Computed values

Cd$_{3}$PbSeTe$_{3}$ (space group No. 156), in the unit cell of Cd$_{3}$HgSeTe$_{3}$ by HSE → calculated E$_{g}$ (direct) 1.540 eV
Ru$_{2}$Hf$_{2}$C$_{3}$ (space group No. 12), uniaxial strain ε = +1.5% along [001] by GGA-PBEsol → density of electronic states g(E) within roughly 0.2 eV on either side of the Fermi level 0.521 states/eV per atom, strain-induced change in total energy 2.379 meV per atom, applied uniaxial stress (σ > 0 for tension) 4.268 GPa
TiSe$_{2}$ (space group No. 186), under an applied pressure of 2 GPa by r2SCAN+D3(BJ) → relative volume change -4.957 %
L10 AuCu (space group No. 123), uniaxial strain ε = -0.8% along [110] by vdW-DF3-opt2 → density of electronic states g(E) within roughly 0.2 eV on either side of the Fermi level 0.302 states/eV per atom, strain-induced change in total energy 0.251 meV per atom, applied uniaxial stress (σ > 0 for tension) -0.573 GPa
MnNi$_{4}$Au (space group No. 2) by HSE (remark: not the ground state) → net spin moment 0.44 μB/atom
RuIn$_{3}$ (space group No. 136) by CAM-B3LYP → calculated E$_{g}$ (direct) 3.371 eV
BaSrSnS$_{4}$ (space group No. 11) by r²SCAN → hole eff. mass (directional harmonic avg.) 0.687 m0
Mo2Co3Al (space group Cmmm) by r²SCAN → lattice parameter along the a axis 4.198 Å, lattice parameter b 13.01 Å, lattice parameter c 2.701 Å, ρ 8.905 g/cm^3, average distance from each atom to its closest neighbor 2.426 Å, closest interatomic contact involving molybdenum 2.536 Å
Pt$_{2}$CoPdNi$_{4}$Si$_{4}$ (space group No. 38) by r²SCAN → density of electronic states g(E) within roughly 0.4 eV on either side of the Fermi level 0.333 states/eV per atom, ΔE vs. I4mm order -6.171 meV per atom
VPd$_{6}$In (space group No. 123) by r2SCAN+D3(BJ) → ΔE$_{f}$ -0.41 eV per atom
Ag$_{3}$TiF$_{7}$ (space group No. 8) by r²SCAN → calculated E$_{g}$ (direct) 1.814 eV
CaZrN$_{2}$O$_{8}$ (space group No. 147) by r²SCAN → Voigt–Reuss–Hill shear modulus 33.78 GPa, Young's modulus E in the Hill approximation 86.31 GPa, C11 109.1 GPa, C12 33.49 GPa, C13 46.10 GPa